Formula; Symmetry; Functional; Nearest neighbours (Fe–Ge) [Å]; Nearest neighbours (Ge–Ge) [Å]; Nearest neighbours (Yb–Ge) [Å]
hexagonal YbFe6Ge6 (ytterbium iron germanide); P6/mmm; r2SCAN; 2.51; 2.52; 2.81